Formula, Case, Theory, Remark, Equilibrium defect charge state across the full band gap of In₀.₅Ga₀.₅As [e]
(V_O + 2H) defect near the interface of Al₂O₃ with the In₀.₅Ga₀.₅As(110) substrate, "in amorphous Al₂O₃, 0.3 Å from interface 1, where Al₂O₃ meets the top (110) surface of In₀.₅Ga₀.₅As", TASK, one site in one model; shallow levels aren't counted; includes a wider rearrangement of the stack, 2